Calculated properties

## MnFe4C3 (#63)
r2SCAN meta-GGA results
largest atomic moment: 2.31 μB
magnetisation: 0.00 T
size of the spin polarisation at Fermi level: 0.00 %
lead of parallel spins over the best other order: -5 meV per magnetic atom

## Cr6C (#123)
r2SCAN meta-GGA results
largest atomic moment: 2.45 μB
magnetisation: 0.21 T
size of the spin polarisation at Fermi level: 10 %

## YFe10Ge2 (#71)
r2SCAN meta-GGA results
largest atomic moment: 2.91 μB
magnetisation: 1.67 T
size of the spin polarisation at Fermi level: 38 %
lead of parallel spins over the best other order: 184 meV per magnetic atom

## Sr2Mo2O5 (Cmmm)
r2SCAN meta-GGA results
largest atomic moment: 0.95 μB
magnetisation: 0.00 T
size of the spin polarisation at Fermi level: 0.00 %

## MnGa3O6 (#1)
r2SCAN+U results
remark: the magnetic order is undecided
largest atomic moment: 3.34 μB
magnetisation: 0.00 T
lead of parallel spins over the best other order: -0.5 meV per magnetic atom

## Mn2PtN (#194)
r2SCAN meta-GGA results
largest atomic moment: 3.34 μB
magnetisation: 0.00 T
size of the spin polarisation at Fermi level: 0.00 %
lead of parallel spins over the best other order: -253.6 meV per magnetic atom

## NiScSe (#2)
r2SCAN+rVV10 results
remark: the magnetic order is undecided
largest atomic moment: 0.53 μB
magnetisation: 0.06 T
size of the spin polarisation at Fermi level: 30 %
lead of parallel spins over the best other order: 0.0 meV per magnetic atom

## SrV2O4Se2 (#2)
r2SCAN meta-GGA results
remark: the magnetic order is undecided
largest atomic moment: 1.19 μB
magnetisation: 0.22 T
size of the spin polarisation at Fermi level: 97 %
lead of parallel spins over the best other order: 0.0 meV per magnetic atom